First-principles data

r2SCAN+rVV10 run on Br₆HgIn₅ (C2/m) finished: mean atomic volume = 31.9 Å^3/atom
r²SCAN run on Ba₃O₉ScZr₂ (P-3m1) finished: Ba 5p orbital occupancy per atom = 5.9, mean energy of the filled barium 5p states measured from the Fermi level = -10.50 eV, Sc 3d orbital occupancy per atom = 1.2, mean energy of the filled scandium 3d states measured from the Fermi level = -2.10 eV, Zr 4d orbital occupancy per atom = 1.9, mean energy of the filled zirconium 4d states measured from the Fermi level = -2.60 eV
r²SCAN run on Ca3GaAlSn2 (Imm2) finished: Ca 3d contribution to N(EF) in states per eV per Ca atom = 0.28, Ga 4s contribution to N(EF) in states per eV per Ga atom = 0.047, Ga 4p contribution to N(EF) in states per eV per Ga atom = 0.23, Al 3p contribution to N(EF) in states per eV per Al atom = 0.21, Sn 5s contribution to N(EF) in states per eV per Sn atom = 0.002, Sn 5p contribution to N(EF) in states per eV per Sn atom = 0.16
r2SCAN+U shifted to the HSE06 gap run on MnP4O12 (P21) finished: index of refraction along b at a wavelength of 589 nm = 1.71, refractive index at 589 nm for light polarized at 26° to a = 1.73, 589 nm refractive index for polarization 38° off the c-axis = 1.87
r2SCAN+U+rVV10 run on FeAl2Cl8 (C2/m) finished: E_form = -1.59 eV per atom
r²SCAN run on Ca₃Cu₂Si₃ (Cmcm) finished: average interband ε₂ between 800 and 2500 nm = 17
r²SCAN run on Ca2IrPd3Si4 (P-4m2) finished: real part of the dielectric constant at a wavelength of 633 nm = -8.0, ε″(633 nm) = 14
r²SCAN run on MgP8N14 (Cmcm) finished: theoretical lowest direct bandgap = 4.47 eV
HSE run on half-Heusler InLiSn (F-43m) finished: theoretical SOC-corrected band gap = 0.00 eV
r2SCAN+rVV10 run on 3R-Ta2CS2 (R-3m) finished: DOS at EF = 0.27 per eV per atom
r²SCAN run on La₂Ni₂Zn (P4/mbm) finished: La-site Vzz = -4.51 ×10²¹ V/m², quadrupole asymmetry parameter for lanthanum = 0.70, unsigned quadrupole coupling constant (QCC) of La = 22.5 MHz, highest ν_NQR(La) = 4.56 MHz, Ni-site Vzz = 5.10 ×10²¹ V/m², quadrupole asymmetry parameter for nickel = 0.09
r²SCAN run on NdCoSi (P4/nmm) finished: Im ε_inter at ħω = 0.5 eV = 28, Im ε_inter at ħω = 0.75 eV = 35, Im ε_inter at ħω = 1 eV = 31, Im ε_inter at ħω = 1.25 eV = 27, Im ε_inter at ħω = 1.5 eV = 19, Im ε_inter at ħω = 2 eV = 16
r²SCAN run on Ag₂CuMg₃ (P4/mmm) finished: ⟨V_Bader⟩(Mg) = 6.1 Å³, ⟨V_Bader⟩(Cu) = 26.0 Å³, ⟨V_Bader⟩(Ag) = 29.0 Å³
r2SCAN+rVV10 run on B₂BaS₄ (R-3c) finished: average Bader charge of Ba = 1.56 e, average Bader charge of B = 1.78 e, average Bader charge of S = -1.28 e
r²SCAN run on FSSr (Cmce) finished: unsigned quadrupole coupling constant (QCC) of S = 44.7 MHz, highest ν_NQR(S) = 22.4 MHz, F-site Vzz = -0.67 ×10²¹ V/m², quadrupole asymmetry parameter for fluorine = 0.46
r2SCAN+rVV10 run on AsLa₈Sb₄Te₃ (R-3m) finished: ⟨V_Bader⟩(La) = 24.4 Å³, ⟨V_Bader⟩(Sb) = 44.1 Å³, ⟨V_Bader⟩(As) = 39.0 Å³, ⟨V_Bader⟩(Te) = 43.0 Å³
r²SCAN run on antiperovskite CSm₃Tl finished: Sm 5d contribution to N(EF) in states per eV per Sm atom = 0.17, Tl 6s contribution to N(EF) in states per eV per Tl atom = 0.002, Tl 6p contribution to N(EF) in states per eV per Tl atom = 0.12, C 2p contribution to N(EF) in states per eV per C atom = 0.25
r2SCAN+U run on EuF₆W (C2/m) finished: ⟨V_Bader⟩(Eu) = 18.1 Å³, ⟨V_Bader⟩(W) = 12.3 Å³, ⟨V_Bader⟩(F) = 17.3 Å³
r²SCAN run on AlCrTa₆ (Pm-3) finished: magnetic moment = 0.17 μB per atom
r²SCAN run on Au₄GeIn₃ (Pmm2) finished: width of the hyperbolic region = 0.00 eV, average interband ε₂ between 800 and 2500 nm = 73
r2SCAN+U run on FePd3O6 (Cmmm) finished: energy above the convex hull = 23 meV atom⁻¹, crystallographic density Dx = 7.10 g/cm3
r²SCAN run on Sc5CdZn4 (P4/mmm) finished: ρ × λ (worst axis) = 17.1 ×10⁻¹⁶ Ω m²
r²SCAN run on Zn2SnS4 (I-42m) finished: mean atomic volume = 22.5 Å^3/atom
r²SCAN run on La4Pt3 (R-3c) finished: shortest La–Pt bond length = 2.86 Å